According to PBE, sulfur-site iodine (site 3 of 6) in MoZrS₃Te (#156) (doped with 16.7% iodine) (remark: doubtful) has a DOS near EF (about ±0.4 eV) of 0.398 states/eV per atom.
According to PBEsol, a neutral carbon interstitial in Zr₃CN (#148) (periodic cell with 30 atoms) has a DOS near EF (about ±0.4 eV) of 0.509 states/eV per atom.
According to r2SCAN, antimony-site silicon in HfSrSb₂ (#166) (1/14 substitution) has a DOS near EF (about ±0.4 eV) of 0.204 states/eV per atom.
According to PBE, nitrogen-site oxygen in WVCN (#160) (doped with 25% oxygen) has a DOS near EF (about ±0.4 eV) of 0.513 states/eV per atom.
According to PBE, a neutral Ti vacancy in ScTiCo4 (F-43m) (24-atom cell) (remark: doubtful) has a DOS near EF (about ±0.4 eV) of 1.268 states/eV per atom, a spin polarization near the Fermi level of -40.28 %, a total spin magnetic moment of the cell of 13.36 μ_B and a highest spin moment of any atom of 1.261 μ_B.
At the r2SCAN level, Pb substituting for Ga in Ta3Ga2 (P4/mbm) (1 in 12) shows a DOS near EF (about ±0.4 eV) of 0.319 states/eV per atom.
According to PBEsol, Hf substituting for Mo in MoCrC2 (P63/mmc) (1 in 8) has a DOS near EF (about ±0.4 eV) of 0.400 states/eV per atom.
According to PBEsol, hafnium-site zirconium in ordered Hf₀.₂₅Ti₀.₇₅N (#166) (1/4 substitution) has a DOS near EF (about ±0.4 eV) of 0.380 states/eV per atom.